Within DFT-LDA, the Sc-Co-Al compound Sc3Co2Al4 [P-6] is found to have a density of states within about 0.4 eV of the Fermi level of 0.610 states/eV per atom, a spin polarisation near the Fermi level of -8.88 % and a largest spin moment on one atom of 0.493 μB.
Substitutional tantalum on the hafnium site in HfZrCTe [P-3m1] (1 in every 8 substituted) was studied in DFT (PBEsol), where its density of states within about 0.4 eV of the Fermi level equals 0.279 states/eV per atom.
Substitutional bromine on the selenium site in Y2TeSe [R3m] (1 in every 7 substituted) was studied in r2SCAN+D3(BJ)+SOC (remark: doubtful), where its density of states within about 0.4 eV of the Fermi level equals 0.452 states/eV per atom.
Within HSE06 hybrid DFT, neutral antisite molybdenum on the sulfur sublattice (site 6 of 7) in TiMo3S7Te [P3m1] (36-atom supercell) is found to have a density of states within about 0.4 eV of the Fermi level of 0.188 states/eV per atom, a spin polarisation near the Fermi level of 47.28 %, a net spin moment of the cell of 3.97 μB and a largest spin moment on one atom of 2.145 μB.
Within r2SCAN meta-GGA, Si3C2Sn [P3m1] is found to have a density of states within about 0.4 eV of the Fermi level of 0.111 states/eV per atom.
Within DFT (PBEsol), substitutional zinc on the aluminum site (site 1 of 4) in Co-Cu-Al compound Co3Cu4Al7 [P4/mmm] (Zn doping level: 7.14%) is found to have a density of states within about 0.4 eV of the Fermi level of 0.363 states/eV per atom, a spin polarisation near the Fermi level of -1.32 % and a largest spin moment on one atom of 0.500 μB.
Within DFT (PBEsol), substitutional lead on the tin site (site 1 of 3) in Sn3Ge6Si [Cm] (1 in every 9 substituted) is found to have a density of states within about 0.4 eV of the Fermi level of 0.071 states/eV per atom.
Within optB88-vdW, SrRh6GeAs3 [P-6m2] is found to have a density of states within about 0.4 eV of the Fermi level of 0.472 states/eV per atom.
Within r2SCAN meta-GGA, substitutional tantalum on the niobium site in barium niobium oxide Ba3Nb2O7 [I4/mmm] (1 in every 4 substituted) is found to have a density of states within about 0.4 eV of the Fermi level of 0.253 states/eV per atom.
Within MS-B86bl, a neutral rhodium vacancy in zirconium rhodium platinum silicide Zr2RhPt3Si4 [P-4m2] (40-atom supercell) is found to have a density of states within about 0.4 eV of the Fermi level of 0.282 states/eV per atom.
Mg substituting for Mo (site 1 of 2) in MoN [P31c] (1 in 24) was studied in optB88-vdW, where its density of states within about 0.4 eV of the Fermi level equals 0.400 states/eV per atom.
Within r2SCAN+SOC, Sc4Pd2NiZn [R-3m] is found to have a density of states within about 0.4 eV of the Fermi level of 0.665 states/eV per atom.
the Ti-Ta-W-Al compound TiTaWAl [F-43m] was studied in optB88-vdW, where its density of states within about 0.4 eV of the Fermi level equals 0.674 states/eV per atom.
A neutral nickel vacancy (next to 8 Al, 4 Ni and 2 Ru) in Ti-Ru-Ni-Al compound Ti2Ru3Ni2Al3 [P4mm] (40-atom supercell) was studied in DFT (PBEsol), where its density of states within about 0.4 eV of the Fermi level equals 0.455 states/eV per atom.
A neutral native carbon interstitial in Ti4AlSiC2 [P-6m2] (32-atom supercell) was studied in DFT (PBEsol), where its density of states within about 0.4 eV of the Fermi level equals 0.428 states/eV per atom.
Within HISS, substitutional phosphorus on the silicon site (site 10 of 11) in Sn3Si11C2 [P3m1] (P doping level: 9.09%) is found to have a density of states within about 0.4 eV of the Fermi level of 0.134 states/eV per atom.